| Compound | Space group | Method | Remark | Result |
|---|---|---|---|---|
| Fr2ScInF6 | Fm-3m | DFT (r2SCAN) | - | calculated minimum vertical gap between the valence and conduction bands 4.64 eV; calculated band-gap energy (incl. SOC) 4.35 eV; calculated spin-orbit-corrected direct band-gap energy 4.61 eV |
| CuFe2S4 | R3m | DFT (r2SCAN) | - | electron effective mass in the ab plane 2.5 mₑ; electron m* (∥ c) 3.0 mₑ |
| copper germanium telluride | No. 1 | r2SCAN+rVV10 | - | Cu 3d projected DOS at the Fermi level (states/eV per Cu atom) 0.10; Ge 4s projected DOS at the Fermi level (states/eV per Ge atom) 0.11; Ge 4p projected DOS at the Fermi level (states/eV per Ge atom) 0.036; Te 5s projected DOS at the Fermi level (states/eV per Te atom) 0.007; Te 5p projected DOS at the Fermi level (states/eV per Te atom) 0.23 |
| Zr2Mn5AlB2 | P4/mbm | DFT (r2SCAN) | - | number of electrons in occupied 4d states per Zr atom 3.1; occupied Zr 4d band center relative to the Fermi level -2.48 eV; number of electrons in occupied 3d states per Mn atom 5.8; occupied Mn 3d band center relative to the Fermi level -2.35 eV; number of electrons in occupied 3p states per Al atom 2.6; occupied Al 3p band center relative to the Fermi level -3.06 eV |
| SnTi2 | No. 194 | DFT (r2SCAN) | - | calculated energy band gap 0.00 eV |
| TiIr8 | I4/mmm | DFT (r2SCAN) | - | bulk elastic modulus 349 GPa |
| Pd2Nb5 | No. 139 | DFT (r2SCAN) | - | L* 81; redness (a*) 0.00; color parameter b* 2; chroma C* 2 |
| Al3Zn7 | No. 12 | DFT (r2SCAN) | - | ε2 at 3 eV excluding the intraband (Drude) term 11; ε2 at 5 eV excluding the intraband (Drude) term 1.4 |
| AlCu2 | No. 139 | DFT (r2SCAN) | - | first-neighbor distance r(Cu–Cu) 2.52 Å; shortest Cu–Al bond length 2.53 Å |
| NbSe2Br2 | No. 12 | hybrid DFT (HSE06) | - | calculated minimum vertical gap between the valence and conduction bands 1.78 eV; calculated band-gap energy (incl. SOC) 1.73 eV |
| Co2BaSi2O7 | No. 15 | r2SCAN+U | - | bulk elastic modulus 66 GPa |
| C10H10Cl2N2 | No. 2 | DFT (r2SCAN) | - | r2SCAN band gap without spin-orbit coupling 3.77 eV |
| Al8Pd2Ce | No. 12 | DFT (r2SCAN) | - | shortest Pd–Al bond length 2.50 Å; shortest Ce–Al bond length 3.16 Å |
| MnNb3P6O24 | No. 1 | r2SCAN+U | - | mean Mn Bader volume 7.5 Å^3; mean Nb Bader volume 8.8 Å^3; mean P Bader volume 2.8 Å^3; mean O Bader volume 16.3 Å^3 |
| Rh6WSb | No. 123 | DFT (r2SCAN) | - | W 5d projected DOS at the Fermi level (states/eV per W atom) 0.15; Rh 4d projected DOS at the Fermi level (states/eV per Rh atom) 0.51; Sb 5s projected DOS at the Fermi level (states/eV per Sb atom) 0.005; Sb 5p projected DOS at the Fermi level (states/eV per Sb atom) 0.10 |
| RuCa2F8 | No. 12 | DFT (r2SCAN) | - | number of electrons in occupied 4d states per Ru atom 5.6; ruthenium 4d band centre (filled states only, valence band top at zero) -3.79 eV; number of electrons in occupied 2p states per F atom 5.6; fluorine 2p band centre (filled states only, valence band top at zero) -4.14 eV |
| NbRb3Br8 | No. 186 | r2SCAN+rVV10 | - | calculated minimum vertical gap between the valence and conduction bands 0.90 eV |
| RuBa2O2Se2 | No. 12 | DFT (r2SCAN) | - | hole effective mass along the b axis 0.73 mₑ; hole effective mass at 11 degrees from the crystallographic c direction 7.3 mₑ; effective hole mass along a direction tilted 11° from the normal to the b–c plane 19 mₑ |
| CrSbS | No. 198 | DFT (r2SCAN) | - | ΔEf -0.48 eV/atom |
| C16H12N2O6Zn | No. 2 | r2SCAN+rVV10 | - | B/G 4.02; P-wave velocity VP 4.02 km/s; vt 1.74 km/s; average speed of sound 1.96 km/s; Debye temperature 270 K; theoretical minimum κL 0.89 W/(m·K) |
| Zn2NiNb | No. 139 | DFT (r2SCAN) | - | Curie temp. 188 K; magnetic transition temperature (MFA) 270 K; Curie–Weiss temperature 270 K; spin wave (SW) bandwidth WSW 363 meV |
| NdSmBr3 | C2/m | r2SCAN+rVV10 shifted to the HSE06 gap | 4f levels left out | calculated excess of the optical onset over the energy gap 0.13 eV; optical absorption edge at 10 μm⁻¹ (direct transitions only) 1.32 eV; optical absorption coefficient for vertical transitions at a wavelength of 589 nm 20 per μm; maximum theoretical PV efficiency for a 0.5-micrometer-thick absorber (direct absorption only) 27.8 % |
| Mo2Tl3NaO8 | No. 164 | DFT (r2SCAN) | - | hole effective mass mh* in the (001) plane 1.7 mₑ; hole eff. mass (c direction) 0.60 mₑ |
| BeBiCsS3 | No. 11 | r2SCAN+SOC | - | VB spin splitting 0.00 meV; α (VB spin splitting) 0.00 eV Å; spin-orbit-induced spin splitting in the conduction band 0.00 meV; CB spin-splitting coefficient α 0.00 eV Å |